Calculated properties

* copper dialuminide (CuAl$_{2}$) (I4/mcm, no. 140), interstitial I (I$_{i}$) diffusion, on the way I takes a site of Al and pushes that atom out, in the slowest direction, within the (001) plane: r2SCAN+rVV10 + harmonic transition-state theory on rescaled r2SCAN geometries and vibrations (remark: not checked against measurements; the small cell strains the interstitial, raising its energy; the small cell strains the saddle, raising its energy; the whole cell distorts at a saddle, so it may depend much on the cell's size; one saddle of the network is mostly a move of host atoms, with an assumed prefactor; most of the impurity would be trapped at vacancies, so a measured diffusivity would be lower) log10 diffusivity (m²/s, T = 100 °C) -27.4, log10 diffusivity (m²/s, T = 400 °C) -18.2, log10 diffusivity (m²/s, T = 800 °C) -13.9, effective activation energy of diffusivity, −k$_{B}$ d(ln D)/d(1/T), at 400 °C 1.53 eV, log₁₀ of the diffusivity prefactor in m²/s at 400 °C -6.8
* lithium aluminide (LiAl) (Fd-3m, no. 227), point defect C$_{i}$: PBEsol + defect scattering theory (remark: not checked against measurements) specific residual resistivity (dilute limit) 107 μΩ cm per at.%
* hydroxylated monoclinic HfO2(-111), with 2.3 terminal OH and 2.3 bridging OH per nm², C atom (bonded to H, O and 2 C) of intact adsorbed iPrOH, coverage 0.76 per nm²: r2SCAN ΔSCF on r2SCAN+rVV10 geometries (remark: its lab check passed, but had no case like this) C 1s binding energy (referenced to the vacuum level of the adsorbate-free surface, calibrated to one measured line) 291.67 eV
* amorphous SiO2 with 4.1 OH per nm², tetrakis(dimethylamido)hafnium adsorbed on a full inhibitor layer of butyltrihydroxysilane (bound by Si(nBu)(OH)3 + H* → SiC4H11O2* + H2O; 2.8 per nm²), 1.45 nm² cell: transition-state theory on rev-vdW-DF2//r2SCAN+rVV10 (remark: not checked against measurements; one patch of a glass that a learned potential made; the slab has a lower form; with estimated vibrations) Arrhenius desorption activation energy of the intact molecule at 250 °C 1.09 eV, 150 °C rate constant for desorption as the intact molecule, as log10(k/s⁻¹) 9.3, 250 °C rate constant for desorption as the intact molecule, as log10(k/s⁻¹) 11.8